rev-vdW-DF2 gives Cl replacing Se in NbS$_2$Se$_2$W [P$\bar{6}$m2, No. 187] (doped with 25% chlorine) a length of lattice vector a of 3.269 Å, a c of 12.67 Å, a mean distance between the dopant and its 3 nearest neighbours of 2.523 Å and a per-atom volume change ΔV/V$_0$ of -1.662 %.
PBE predicts that Cl replacing O in xenotime-type LaO$_4$P (1/24 substitution) has a length of lattice vector a of 7.408 Å, a c of 6.388 Å, a ⟨d$_{NN}$⟩ at the dopant site of 2.536 Å and a per-atom volume change ΔV/V$_0$ of 3.483 %.
PBEsol gives AgCu$_5$Sn$_2$ [Amm2, No. 38] a length of lattice vector a of 4.317 Å, a unit-cell edge length b of 5.633 Å and a c of 9.625 Å.
Experimentally, Rb2SbCl6 (Fm-3m) has a = 10.18 Å (K2PtCl6 type). PBEsol predicts that Rb2SbCl6 [Fm-3m] has a length of lattice vector a of 10.11 Å.
PBE predicts that ordered AgBr$_{0.75}$Cl$_{0.25}$ [Pm$\bar{3}$m, No. 221] has a length of lattice vector a of 5.789 Å.
Measurements on NZr (Fm-3m) find a = 4.577 Å (fcc) and a density of 7.3 g/cm³ (rocksalt, X-ray density). PBEsol gives cubic NZr a length of lattice vector a of 4.552 Å, a mass per unit volume of 7.412 g cm⁻³, an average nearest-neighbor distance of 2.276 Å and a shortest interatomic distance of 2.276 Å.
PBEsol gives a thin film exposing the (001) face of GeNi (~9 Å thick) a length of lattice vector a of 3.440 Å, a unit-cell edge length b of 5.316 Å, an average nearest-neighbor distance of 2.332 Å and a thickness t measured between outermost atomic centres of 7.475 Å.
In experiments on MgO3Ti (R-3), a = 5.054, c = 13.898 Å (geikielite, ilmenite type, 299 K, X-ray diffraction) and the density is 3.85 g/cm³ (hexagonal, 298 K). PBEsol gives geikielite (MgO$_3$Ti) [R$\bar{3}$, No. 148] a length of lattice vector a of 5.050 Å, a c of 13.85 Å, a mass per unit volume of 3.913 g cm⁻³, an average nearest-neighbor distance of 1.901 Å and an average nearest-neighbor distance around Ti (CN = 6) of 1.980 Å.
PBEsol predicts that As substituting for S in Al2CS [R3m] (1 in 7) has a length of lattice vector a of 3.448 Å, a c of 18.17 Å, a mean distance between the dopant and its 4 nearest neighbours of 2.391 Å and a per-atom volume change ΔV/V$_0$ of 1.268 %.
When BaFI (P4/nmm) is measured, a = 4.66 Å (PbFCl type). When BaFI (P4/nmm) is measured, the density is 5.45 g/cm³ (Eu-doped). PBEsol gives PbFCl-type BaFI a length of lattice vector a of 4.613 Å, a c of 7.897 Å, a mass per unit volume of 5.598 g cm⁻³, an average nearest-neighbor distance of 2.969 Å and an average nearest-neighbor distance around I (CN = 18) of 3.949 Å.
PBE gives Cu2OSe [P-4m2] a length of lattice vector a of 3.252 Å and a c of 5.887 Å.
r2SCAN predicts that Zn substituting for Cu (site 2 of 3) in eta2-AlCu [C2/m] (6.67% Zn) has a length of lattice vector a of 11.99 Å, a unit-cell edge length b of 4.077 Å, a c of 6.891 Å, a mean distance between the dopant and its 11 nearest neighbours of 2.614 Å and a per-atom volume change ΔV/V$_0$ of 0.912 %.
r2SCAN predicts that Ga replacing Si (site 3 of 4) in ordered Sn$_{0.125}$Si$_{0.875}$ [P$\bar{4}$m2, No. 115] (doped with 7.14% gallium) has a length of lattice vector a of 3.945 Å, a c of 11.25 Å, a mean distance between the dopant and its 4 nearest neighbours of 2.404 Å and a per-atom volume change ΔV/V$_0$ of 0.823 %.
PBE predicts that MgSSeZn [Pmm2, No. 25] has a length of lattice vector a of 4.020 Å, a unit-cell edge length b of 4.056 Å and a c of 5.729 Å.
PBE gives ordered Hf$_{0.5}$Zr$_{0.5}$Mo$_2$ [F$\bar{4}$3m, No. 216] a length of lattice vector a of 7.585 Å.
PBE+D3(BJ) predicts that As replacing S (site 2 of 4) in ordered In$_{0.25}$Ga$_{0.75}$S [P3m1, No. 156] (1/16 substitution) has a length of lattice vector a of 3.663 Å, a c of 15.79 Å, a mean distance between the dopant and its 3 nearest neighbours of 2.630 Å and a per-atom volume change ΔV/V$_0$ of 0.160 %.